Calculated properties

According to r2SCAN, Be on Ga's site next to Be on Ga's site in wurtzite GaN (P63mc) (charge -1, Cs symmetry, local vibrational mode: the highest of 9) (remark: may lie within the host's longitudinal optical band) has a modal KE fraction on the defect Be with the smaller d_min(Be–N) of 0.52, a mode kinetic energy fraction on N at 1.70 Å from the defect's Be of 0.19, a mode kinetic energy fraction on N at 1.71 Å from the defect's Be of 0.07, a mode kinetic energy fraction on N at 1.72 Å from the defect's Be of 0.04 and an angle of the mode eigenvector to the c axis at the defect beryllium atom lying closer to its nearest nitrogen neighbour of 89 degrees.
At the r2SCAN level, O on Ge's site in diamond-cubic Ge (Fd-3m) (at the measured lattice, charge -1, C2v symmetry, local vibrational mode: the highest of 2, an asymmetric Ge-O-Ge stretch) shows a mode kinetic energy fraction on the defect O of 0.91, a greater of the fractional contributions to the mode kinetic energy from the 2 Ge neighbours 1.83 Å away from the O of the defect of 0.05, a lower of the kinetic energy distribution (KED) fractions for the 2 germanium atoms 1.83 Å from the defect's oxygen of 0.05 and an angle between ⟨110⟩ and the displacement of the defect O atom of 0 degrees.
At the r2SCAN level, the Si(In)–V(O) pair in bixbyite In2O3 (No. 206) (charge +3, C1 symmetry, local vibrational mode: the 3rd highest of 4, mainly a stretch of O-Si) shows a fraction of the mode's kinetic energy on an O atom 1.69 Å from the defect's Si (larger fraction of 2 such atoms) of 0.65, a mode kinetic energy fraction on the defect Si of 0.17, a KE(O)/KE(mode) for O at 1.69 Å from defect Si (lower ratio of 2 such atoms) of 0.10 and a mode kinetic energy fraction on O at 1.66 Å from the defect's Si of 0.02.